Computed values

PBEsol gives MgCdZn2Te2S2 (P2, monoclinic) (remark: doubtful) a static dielectric constant of 10.